First-principles data

DFT-r2SCAN gives YPd2Zn4 [P42/mnm] a formation energy of -0.56 eV/atom. DFT-r2SCAN gives orthorhombic Sr3BiO3Cl3 [Pnma, no. 62] a formation energy of -2.63 eV/atom. DFT-r2SCAN predicts that tetragonal LaCoGeSi2 [I4mm, no. 107] has a formation energy of -0.60 eV/atom. DFT-r2SCAN predicts that orthorhombic Sc3Au4Ga4 [Immm, no. 71] has a formation energy of -0.66 eV/atom. DFT-r2SCAN gives Li2CuPtO4 [P2/m] a formation energy of -1.27 eV/atom. r2SCAN+rVV10 predicts that orthorhombic K2SrBr4 [Pbam, no. 55] has a formation energy of -2.17 eV/atom. r2SCAN+U gives orthorhombic CuMoO4 [Cmcm, no. 63] a formation energy of -1.52 eV/atom. Experimentally, CuMoO4 (P-1) has a formation enthalpy of -225 kcal/mol (298 K). DFT-r2SCAN gives tetragonal ZrNbSb [I4/mmm, no. 139] a formation energy of -0.63 eV/atom. r2SCAN+rVV10 predicts that monoclinic CsSbBr4 [P2_1/c, no. 14] has a formation energy of -1.16 eV/atom. r2SCAN+rVV10 predicts that monoclinic USnSe3 [P2_1/m, no. 11] has a formation energy of -1.06 eV/atom. r2SCAN+rVV10 predicts that La3InSb [Fmmm] has a formation energy of -0.83 eV/atom. DFT-r2SCAN predicts that orthorhombic Ba5CaMg6 [Immm, no. 71] has a formation energy of -0.05 eV/atom.